trigonal Ca5Ta4O15 (space group P-3c1), negative charge carriers (e⁻) by r2SCAN + SOC => Seebeck coefficient at 900 K (doping 1e+18 per cm³) -763 μV/K, Seebeck coefficient at 900 K (doping 1e+19 per cm³) -565 μV/K, Seebeck coefficient at 900 K (doping 1e+20 per cm³) -370 μV/K, Seebeck coefficient at 900 K (doping 1e+21 per cm³) -189 μV/K
rhombohedral CsGa7 (space group R-3m), p-type carriers by HSE06 + SOC => Seebeck coefficient at 900 K (doping 1e+21 per cm³) 3 μV/K
rhombohedral TlDyS2 (space group R-3m), negative charge carriers (e⁻) by HSE => Seebeck coefficient at 900 K (doping 1e+18 per cm³) -737 μV/K, Seebeck coefficient at 900 K (doping 1e+19 per cm³) -539 μV/K, Seebeck coefficient at 900 K (doping 1e+20 per cm³) -342 μV/K, Seebeck coefficient at 900 K (doping 1e+21 per cm³) -165 μV/K
D024 HfPd3 (space group P63/mmc), p-type carriers by HSE06 + SOC => Seebeck coefficient at 900 K (doping 1e+19 per cm³) 6 μV/K, Seebeck coefficient at 900 K (doping 1e+20 per cm³) 6 μV/K
Pt3Sb (space group I4/mmm), holes by r2SCAN + SOC (remark: The undoped crystal's own electrons and holes change the coefficient by 10 μV/K or more up to 10²¹ per cm³ at 300 K, up to 10²¹ at 600 K and up to 10²¹ at 900 K, and the second set's often at heavier doping and lower temperature too. Those values, of which some even have their sign reversed, hang on the overlap, and on giving electrons and holes the same relaxation time. HSE06 gives these bands no gap) => Seebeck coefficient at 900 K (doping 1e+18 per cm³) -6 μV/K, Seebeck coefficient at 900 K (doping 1e+19 per cm³) -6 μV/K, Seebeck coefficient at 900 K (doping 1e+20 per cm³) -5 μV/K, Seebeck coefficient at 900 K (doping 1e+21 per cm³) 6 μV/K
tetragonal BaCu2O2 (space group I41/amd), p-type carriers by HSE06 + SOC => Seebeck coefficient at 900 K (doping 1e+18 per cm³) 772 μV/K, Seebeck coefficient at 900 K (doping 1e+19 per cm³) 573 μV/K, Seebeck coefficient at 900 K (doping 1e+20 per cm³) 377 μV/K, Seebeck coefficient at 900 K (doping 1e+21 per cm³) 194 μV/K
tetragonal SrSnP (space group P4/nmm), negative charge carriers (e⁻) by HSE06 + SOC => Seebeck coefficient at 900 K (doping 1e+18 per cm³) -7 μV/K, Seebeck coefficient at 900 K (doping 1e+19 per cm³) -7 μV/K, Seebeck coefficient at 900 K (doping 1e+21 per cm³) -4 μV/K
hexagonal KSnAs (space group P63mc), p-type carriers by r2SCAN + SOC (remark: The undoped crystal's own electrons and holes change the coefficient by 10 μV/K or more up to 10¹⁸ per cm³ at 900 K, and the second set's often at heavier doping and lower temperature too. Those values hang on the gap, and on giving electrons and holes the same relaxation time. r2SCAN usually makes a gap too narrow. HSE06 gives these bands a gap of 0.87 eV) => Seebeck coefficient at 900 K (doping 1e+21 per cm³) 66 μV/K
hexagonal Sr2CuZn2P3 (space group P63/mmc), p-type carriers by r2SCAN + SOC (remark: The undoped crystal's own electrons and holes change the coefficient by 10 μV/K or more up to 10¹⁹ per cm³ at 600 K and up to 10²⁰ at 900 K, and the second set's often at heavier doping and lower temperature too. Those values hang on the gap, and on giving electrons and holes the same relaxation time. r2SCAN usually makes a gap too narrow. HSE06 gives these bands a gap of 0.81 eV) => Seebeck coefficient at 900 K (doping 1e+18 per cm³) 32 μV/K
cubic Cs2NiF6 (space group Fm-3m), p-type carriers by HSE06 + SOC (remark: The holes are so heavy that they may hop rather than move in bands, which the calculation assumes) => Seebeck coefficient at 900 K (doping 1e+18 per cm³) 902 μV/K, Seebeck coefficient at 900 K (doping 1e+19 per cm³) 704 μV/K, Seebeck coefficient at 900 K (doping 1e+20 per cm³) 506 μV/K, Seebeck coefficient at 900 K (doping 1e+21 per cm³) 310 μV/K
BaLaCuSeS2 (space group Cmcm), holes by HSE06 + SOC => Seebeck coefficient at 900 K (doping 1e+18 per cm³) 722 μV/K, Seebeck coefficient at 900 K (doping 1e+19 per cm³) 524 μV/K, Seebeck coefficient at 900 K (doping 1e+20 per cm³) 330 μV/K, Seebeck coefficient at 900 K (doping 1e+21 per cm³) 157 μV/K
monoclinic AgSnAsTe3 (space group P21/m), negative charge carriers (e⁻) by HSE06 + SOC => Seebeck coefficient at 900 K (doping 1e+18 per cm³) -127 μV/K
8H-SiC (space group P63mc), p-type carriers by HSE06 + SOC => Seebeck coefficient at 900 K (doping 1e+18 per cm³) 747 μV/K, Seebeck coefficient at 900 K (doping 1e+19 per cm³) 549 μV/K, Seebeck coefficient at 900 K (doping 1e+20 per cm³) 352 μV/K, Seebeck coefficient at 900 K (doping 1e+21 per cm³) 169 μV/K
hexagonal Zn4InGaO7 (space group P63/mmc), p-type carriers by HSE06 + SOC => Seebeck coefficient at 900 K (doping 1e+18 per cm³) 785 μV/K, Seebeck coefficient at 900 K (doping 1e+19 per cm³) 586 μV/K, Seebeck coefficient at 900 K (doping 1e+20 per cm³) 388 μV/K, Seebeck coefficient at 900 K (doping 1e+21 per cm³) 193 μV/K
Hf2TlC MAX phase, p-type carriers by HSE06 + SOC => Seebeck coefficient at 900 K (doping 1e+18 per cm³) 8 μV/K, Seebeck coefficient at 900 K (doping 1e+19 per cm³) 8 μV/K, Seebeck coefficient at 900 K (doping 1e+20 per cm³) 9 μV/K
cubic SrPd3O4 (space group Pm-3n), negative charge carriers (e⁻) by HSE06 + SOC => Seebeck coefficient at 900 K (doping 1e+18 per cm³) -57 μV/K, Seebeck coefficient at 900 K (doping 1e+19 per cm³) -92 μV/K, Seebeck coefficient at 900 K (doping 1e+20 per cm³) -149 μV/K
hexagonal MoNiP2 (space group P63/mmc), negative charge carriers (e⁻) by HSE06 + SOC => Seebeck coefficient at 900 K (doping 1e+18 per cm³) -3 μV/K, Seebeck coefficient at 900 K (doping 1e+19 per cm³) -3 μV/K
α-AgSbS2 (space group C2/c), p-type carriers by HSE06 + SOC => Seebeck coefficient at 900 K (doping 1e+18 per cm³) 782 μV/K, Seebeck coefficient at 900 K (doping 1e+19 per cm³) 584 μV/K, Seebeck coefficient at 900 K (doping 1e+20 per cm³) 386 μV/K, Seebeck coefficient at 900 K (doping 1e+21 per cm³) 188 μV/K
orthorhombic ScB2C2 (space group Pbam), negative charge carriers (e⁻) by r2SCAN + SOC (remark: The undoped crystal's own electrons and holes change the coefficient by 10 μV/K or more up to 10²¹ per cm³ at 300 K, up to 10²¹ at 600 K and up to 10²¹ at 900 K, and the second set's often at heavier doping and lower temperature too. Those values hang on the overlap, and on giving electrons and holes the same relaxation time. r2SCAN can close a real gap) => Seebeck coefficient at 900 K (doping 1e+20 per cm³) -6 μV/K
inverse spinel Mg2SnO4 (space group Imma), p-type carriers by HSE06 + SOC => Seebeck coefficient at 900 K (doping 1e+18 per cm³) 884 μV/K, Seebeck coefficient at 900 K (doping 1e+19 per cm³) 686 μV/K, Seebeck coefficient at 900 K (doping 1e+20 per cm³) 488 μV/K, Seebeck coefficient at 900 K (doping 1e+21 per cm³) 289 μV/K
tetragonal CsNaSe (space group P4/nmm), negative charge carriers (e⁻) by HSE06 + SOC => Seebeck coefficient at 900 K (doping 1e+18 per cm³) -468 μV/K, Seebeck coefficient at 900 K (doping 1e+19 per cm³) -275 μV/K, Seebeck coefficient at 900 K (doping 1e+20 per cm³) -119 μV/K
Cu3VTe3S (space group R3m), electrons by HSE06 + SOC => Seebeck coefficient at 900 K (doping 1e+18 per cm³) -224 μV/K, Seebeck coefficient at 900 K (doping 1e+19 per cm³) -601 μV/K, Seebeck coefficient at 900 K (doping 1e+20 per cm³) -415 μV/K, Seebeck coefficient at 900 K (doping 1e+21 per cm³) -220 μV/K
CaCl2-type CaBr2 (space group Pnnm), electrons by HSE06 + SOC => Seebeck coefficient at 900 K (doping 1e+18 per cm³) -666 μV/K, Seebeck coefficient at 900 K (doping 1e+19 per cm³) -468 μV/K, Seebeck coefficient at 900 K (doping 1e+20 per cm³) -278 μV/K, Seebeck coefficient at 900 K (doping 1e+21 per cm³) -134 μV/K
monoclinic Bi3AsSe3 (space group P21/m), negative charge carriers (e⁻) by r2SCAN + SOC (remark: The undoped crystal's own electrons and holes change the coefficient by 10 μV/K or more up to 10¹⁹ per cm³ at 300 K, up to 10¹⁹ at 600 K and up to 10²⁰ at 900 K, and the second set's often at heavier doping and lower temperature too. Those values hang on the gap, and on giving electrons and holes the same relaxation time. r2SCAN usually makes a gap too narrow. HSE06 gives these bands a gap of 0.04 eV) => Seebeck coefficient at 900 K (doping 1e+18 per cm³) -56 μV/K
orthorhombic Sr3Rh8B6 (space group Fmmm), p-type carriers by r2SCAN + SOC (remark: The undoped crystal's own electrons and holes change the coefficient by 10 μV/K or more up to 10²¹ per cm³ at 300 K, up to 10²¹ at 600 K and up to 10²¹ at 900 K, and the second set's often at heavier doping and lower temperature too. Those values, of which some even have their sign reversed, hang on the overlap, and on giving electrons and holes the same relaxation time. r2SCAN can close a real gap) => Seebeck coefficient at 900 K (doping 1e+18 per cm³) 3 μV/K, Seebeck coefficient at 900 K (doping 1e+19 per cm³) 3 μV/K, Seebeck coefficient at 900 K (doping 1e+21 per cm³) -3 μV/K
rhombohedral Rb5InPb8 (space group R-3m), p-type carriers by r2SCAN + SOC (remark: The undoped crystal's own electrons and holes change the coefficient by 10 μV/K or more up to 10¹⁹ per cm³ at 600 K and up to 10²⁰ at 900 K, and the second set's often at heavier doping and lower temperature too. Those values hang on the gap, and on giving electrons and holes the same relaxation time. r2SCAN usually makes a gap too narrow. HSE06 gives these bands a gap of 0.50 eV) => Seebeck coefficient at 900 K (doping 1e+18 per cm³) 14 μV/K
rhombohedral CaBi2Se4 (space group R-3m), p-type carriers by r2SCAN + SOC (remark: The undoped crystal's own electrons and holes change the coefficient by 10 μV/K or more up to 10¹⁸ per cm³ at 600 K and up to 10¹⁹ at 900 K, and the second set's often at heavier doping and lower temperature too. Those values, of which some even have their sign reversed, hang on the gap, and on giving electrons and holes the same relaxation time. r2SCAN usually makes a gap too narrow. HSE06 gives these bands a gap of 0.58 eV) => Seebeck coefficient at 900 K (doping 1e+18 per cm³) -75 μV/K, Seebeck coefficient at 900 K (doping 1e+21 per cm³) 94 μV/K
Sn2Sb2Te4S (space group P-3m1), electrons by HSE06 + SOC => Seebeck coefficient at 900 K (doping 1e+18 per cm³) 2 μV/K
trigonal Bi4GeTe6S (space group P-3m1), p-type carriers by r2SCAN + SOC (remark: The undoped crystal's own electrons and holes change the coefficient by 10 μV/K or more up to 10¹⁹ per cm³ at 300 K, up to 10²⁰ at 600 K and up to 10²⁰ at 900 K, and the second set's often at heavier doping and lower temperature too. Those values, of which some even have their sign reversed, hang on the gap, and on giving electrons and holes the same relaxation time. r2SCAN can close a real gap. HSE06 gives these bands a gap of 0.06 eV) => Seebeck coefficient at 900 K (doping 1e+18 per cm³) -32 μV/K, Seebeck coefficient at 900 K (doping 1e+19 per cm³) -15 μV/K
monoclinic Cu2TiS3 (space group C2/m), negative charge carriers (e⁻) by r2SCAN + SOC (remark: The undoped crystal's own electrons and holes change the coefficient by 10 μV/K or more up to 10¹⁹ per cm³ at 600 K and up to 10²⁰ at 900 K, and the second set's often at heavier doping and lower temperature too. Those values, of which some even have their sign reversed, hang on the gap, and on giving electrons and holes the same relaxation time. r2SCAN usually makes a gap too narrow) => Seebeck coefficient at 900 K (doping 1e+18 per cm³) 16 μV/K, Seebeck coefficient at 900 K (doping 1e+19 per cm³) -21 μV/K
cubic Lu2Sn2O7 (space group Fd-3m), p-type carriers by HSE06 + SOC => Seebeck coefficient at 900 K (doping 1e+18 per cm³) 814 μV/K, Seebeck coefficient at 900 K (doping 1e+19 per cm³) 616 μV/K, Seebeck coefficient at 900 K (doping 1e+20 per cm³) 418 μV/K, Seebeck coefficient at 900 K (doping 1e+21 per cm³) 224 μV/K
trigonal Sn2As2Te5 (space group P-3m1), negative charge carriers (e⁻) by r2SCAN + SOC (remark: The undoped crystal's own electrons and holes change the coefficient by 10 μV/K or more up to 10¹⁹ per cm³ at 300 K, up to 10²⁰ at 600 K and up to 10²⁰ at 900 K, and the second set's often at heavier doping and lower temperature too. Those values, of which some even have their sign reversed, hang on the gap, and on giving electrons and holes the same relaxation time. r2SCAN usually makes a gap too narrow) => Seebeck coefficient at 900 K (doping 1e+18 per cm³) 41 μV/K, Seebeck coefficient at 900 K (doping 1e+19 per cm³) 31 μV/K, Seebeck coefficient at 900 K (doping 1e+20 per cm³) -74 μV/K, Seebeck coefficient at 900 K (doping 1e+21 per cm³) -141 μV/K